DFT results

We ran r²SCAN ΔSCF on Al on Hf's site next to Ti on Hf's site in monoclinic HfO2 in P21/c (charge -1, atom: Al with 6 O at 1.85 to 2.12 Å, part of the defect) (remark: such values missed their lab check, which had only other elements) and found that its Al 2p core-level shift with respect to Al_Hf in the -1 charge state is 0.01 eV, its initial-state contribution to the Al 2p core-level shift relative to substitutional Al on the Hf site in charge state -1 is 0.03 eV and its final-state screening term in ΔEB(Al 2p) relative to Al_Hf(q = -1) is -0.02 eV.
We ran HSE06 ΔSCF on an Al atom (bonded to 4 O at 1.75 to 1.91 Å; 3.1 Å from the defect's centre; 1.8 Å into the amorphous Al2O3 from the interface) at an O vacancy with added 2 H (charge +4; 2.0 Å into the amorphous Al2O3 from the interface) in a stack of amorphous Al2O3 film on amorphous SiO2 (remark: atoms' shifts narrowly missed their lab check; one small model of the interface; includes a wider rearrangement of the stack; an unsure alignment; atoms move off their sites; the passivant doesn't stay bonded at the defect; the frozen core made Al's shifts 12% off in test molecules) and found that its Al 2p BE shift vs. the same atom without the defect is 3.63 eV.
When the V_O-Sr_La associate in rhombohedral perovskite AlLaO3 (charge +1, atom: Al with 5 O at 1.77 to 1.87 Å, 2.1 Å from the defect) is calculated with r²SCAN ΔSCF (remark: such values missed their lab check, which had only other elements), the Al 2p core-level shift (CLS) referenced to the ideal bulk crystal is 0.18 eV, the initial-state Al 2p binding-energy shift with respect to the pristine crystal is 0.19 eV and the core-hole screening component of the aluminum 2p XPS chemical shift vs. the defect-free crystal is -0.01 eV.
When an Al atom (bonded to 5 O at 1.81 to 2.05 Å; 1.8 Å from the defect's centre; 1.7 Å into the amorphous Al2O3 from the interface) at an O vacancy (charge +1; spin moment 1 μB; 0.1 Å into the amorphous Al2O3 from the interface) in a stack of amorphous ZrO2 film on amorphous Al2O3 is calculated with r²SCAN ΔSCF on HSE06 geometries (remark: atoms' shifts narrowly missed their lab check; one small model of the interface; the mean of any spin-split line; atoms move off their sites; the defect has rebonded away from its first site; the frozen core made Al's shifts 12% off in test molecules), the Al 2p BE shift vs. the same atom without the defect is 0.39 eV.
When an Al atom (bonded to 4 N at 1.88 to 1.91 Å; 4.5 Å from the defect's centre; 5.8 Å into the Al0.25Ga0.75N from the interface at the metal face (0001) of Al0.25Ga0.75N) at interstitial H (charge +1; 3.9 Å into the Al0.25Ga0.75N from the interface at the metal face (0001) of Al0.25Ga0.75N) in a stack of Si3N4 on polar Al0.25Ga0.75N surfaces is calculated with r²SCAN ΔSCF on HSE06 geometries (remark: atoms' shifts narrowly missed their lab check; one small model of the interface; the frozen core made Al's shifts 12% off in test molecules), the Al 2p XPS chemical shift relative to the average binding energy inside defect-free Al0.25Ga0.75N is 0.25 eV.
When an Al atom (bonded to 4 O at 1.73 to 1.85 Å; 1.9 Å from the defect's centre; 0.9 Å into the amorphous Al2O3 from the interface) at an O vacancy (charge +2; 0.1 Å into the amorphous Al2O3 from the interface) in a stack of amorphous Al2O3 on bixbyite In2O3(001) is calculated with PBEsol ΔSCF on HSE06 geometries (remark: atoms' shifts narrowly missed their lab check; one small model of the interface; includes a wider rearrangement of the stack; the frozen core made Al's shifts 12% off in test molecules), the Al 2p binding energy shift relative to the average inside the defect-free amorphous Al2O3 is 0.49 eV, the initial-state contribution to the Al 2p core-level shift relative to the mean line position inside defect-free amorphous Al2O3 is 0.65 eV and the final-state shift ΔEFS(Al 2p) vs. the mean line inside a-Al2O3 without the defect is -0.16 eV.
We ran HSE06 ΔSCF on an Al atom (bonded to 5 O at 1.79 to 2.02 Å; bonded to the added O; 2.6 Å into the amorphous Al2O3 from the interface) at interstitial O (charge +1; spin moment 1 μB; 2.2 Å into the amorphous Al2O3 from the interface) in a stack of amorphous Al2O3 film on amorphous InGa3Zn2O8 (remark: atoms' shifts narrowly missed their lab check; one small model of the interface; the mean of any spin-split line; includes a wider rearrangement of the stack; the frozen core made Al's shifts 12% off in test molecules) and found that its Al 2p binding energy shift relative to the average inside the defect-free amorphous Al2O3 is 0.17 eV.
When an Al atom (bonded to 4 O at 1.80 to 1.98 Å and 1 Al at 2.71 Å; 1.5 Å from the defect's centre; 1.5 Å into the amorphous Al2O3 from the interface at the C face (000-1) of 4H-SiC) at an O vacancy (charge 0; 2.1 Å into the amorphous Al2O3 from the interface at the C face (000-1) of 4H-SiC) in a stack of Al2O3 film on (0001)-oriented 4H-SiC is calculated with PBEsol ΔSCF on HSE06 geometries (remark: atoms' shifts narrowly missed their lab check; one small model of the interface; the frozen core made Al's shifts 12% off in test molecules), the Al 2p binding energy shift relative to the average inside the defect-free amorphous Al2O3 is -1.16 eV, the initial-state contribution to the Al 2p core-level shift relative to the mean line position inside defect-free amorphous Al2O3 is -0.25 eV and the final-state shift ΔEFS(Al 2p) vs. the mean line inside a-Al2O3 without the defect is -0.91 eV.
When an Al atom (bonded to 4 O at 1.75 to 1.88 Å and 1 H at 1.80 Å; bonded to the added H; 2.8 Å into the amorphous Al2O3 from the electrode's outer plane) at H on O's site (1.5 Å into the amorphous Al2O3 from the electrode's outer plane) in a stack of sandwich of non-crystalline Al2O3 between tungsten (110) slabs enriched in oxygen by 6.2 atoms per nm² is calculated with PBEsol ΔSCF on r²SCAN geometries (remark: atoms' shifts narrowly missed their lab check; one small model of the interface; the stack has a lower, rebuilt form; includes a wider rearrangement of the stack; atoms move off their sites; the shift's zero is unsure by a few tenths of an eV; the frozen core made Al's shifts 12% off in test molecules), the Al 2p BE shift (reference: mean peak position in defect-free amorphous Al2O3, 3–5.5 Å from the metal) is -0.68 eV, the initial-state term of ΔEB(Al 2p) relative to the mean EB at 3–5.5 Å from the metal in defect-free amorphous Al2O3 is -0.44 eV and the core-hole screening contribution to the Al 2p binding energy shift, referenced to the average over sites 3–5.5 Å from the metal in defect-free a-Al2O3 is -0.24 eV.
When an Al atom (bonded to 3 N at 1.86 Å; 2.1 Å from the defect's centre; 4.0 Å into the Al0.25Ga0.75N from the interface at the Ga face (0001) of GaN) at an N vacancy (charge +1; 6.1 Å into the Al0.25Ga0.75N from the interface at the Ga face (0001) of GaN) in a stack of fully strained Al0.25Ga0.75N epilayer on GaN(0001) is calculated with HSE06 ΔSCF (remark: atoms' shifts narrowly missed their lab check; one small model of the interface; the alloy is an ordered stand-in; the frozen core made Al's shifts 12% off in test molecules), the Al 2p XPS chemical shift relative to the average binding energy inside defect-free Al0.25Ga0.75N is 0.90 eV.
We ran r²SCAN ΔSCF on an Al atom (bonded to 5 O at 1.93 to 2.13 Å and 1 C at 1.94 Å; bonded to the added C; 4.0 Å into the amorphous Al2O3 from the electrode's outer plane) at C on O's site (2.1 Å into the amorphous Al2O3 from the electrode's outer plane) in a stack of TaN(001)–amorphous Al2O3–TaN(001) junction with O added at an areal density of 4.8 nm⁻² (remark: atoms' shifts narrowly missed their lab check; one small model of the interface; the stack has a lower, rebuilt form; the frozen core made Al's shifts 12% off in test molecules) and found that its Al 2p BE shift vs. the same atom without the defect is -1.09 eV.
When an Al atom (bonded to 4 O at 1.74 to 1.80 Å; 2.5 Å from the defect's centre; 1.6 Å into the amorphous Al2O3 from the interface at the N face (000-1) of GaN) at an N vacancy (charge +3; 0.9 Å into the GaN from the interface at the N face (000-1) of GaN) in a stack of GaN(0001)–Al2O3 interface structure is calculated with r²SCAN ΔSCF on HSE06 geometries (remark: atoms' shifts narrowly missed their lab check; one small model of the interface; the glass has partly ordered; the frozen core made Al's shifts 12% off in test molecules), the Al 2p binding energy shift relative to the average inside the defect-free amorphous Al2O3 is 1.48 eV.
We ran PBEsol ΔSCF on HSE06 geometries on an Al atom (bonded to 5 O at 1.78 to 1.98 Å; bonded to the added O; 1.6 Å into the amorphous Al2O3 from the interface) at an As dangling bond (backed by one Al, one Ga and one In) with added OH (charge 0; 0.6 Å into the In0.5Ga0.5As from the interface) in a stack of Al2O3 on arsenic-terminated (001) In0.5Ga0.5As (remark: atoms' shifts narrowly missed their lab check; one small model of the interface; the alloy is an ordered stand-in; the frozen core made Al's shifts 12% off in test molecules) and found that its Al 2p binding energy shift relative to the average inside the defect-free amorphous Al2O3 is 0.02 eV, its initial-state contribution to the Al 2p core-level shift relative to the mean line position inside defect-free amorphous Al2O3 is 0.43 eV and its final-state shift ΔEFS(Al 2p) vs. the mean line inside a-Al2O3 without the defect is -0.41 eV.
When the Y_Al-C_N associate in aluminum nitride (AlN) (charge +3, atom: Al with 4 N at 1.81 to 2.28 Å and 1 C at 1.99 Å, 2.0 Å from the defect) is calculated with HSE06 ΔSCF on r²SCAN geometries (remark: such values missed their lab check, which had only other elements; an unsure alignment), the Al 2p core-level shift (CLS) referenced to the ideal bulk crystal is 1.74 eV.
We ran r²SCAN ΔSCF on the Y_La-Al_La associate in hexagonal La2O3 in P-3m1 (charge 0, atom: Al with 4 O at 1.79 to 1.81 Å and 1 Y at 3.22 Å, part of the defect) (remark: such values missed their lab check, which had only other elements) and found that its Al 2p core-level shift with respect to Al_La in the 0 charge state is -0.01 eV, its initial-state contribution to the Al 2p core-level shift relative to substitutional Al on the La site in charge state 0 is -0.02 eV and its final-state screening term in ΔEB(Al 2p) relative to Al_La(q = 0) is 0.01 eV.
We ran HSE06 ΔSCF on an Al atom (bonded to 4 O at 1.74 to 2.15 Å and 1 S at 2.35 Å; bonded to the added S; 3.3 Å into the amorphous Al2O3 from the interface) at an O vacancy with added S (charge +2; 5.6 Å into the amorphous Al2O3 from the interface) in a stack of amorphous Al2O3 on amorphous InGaZnO4 (remark: atoms' shifts narrowly missed their lab check; one small model of the interface; includes a wider rearrangement of the stack; the frozen core made Al's shifts 12% off in test molecules) and found that its Al 2p BE shift vs. the same atom without the defect is 0.75 eV.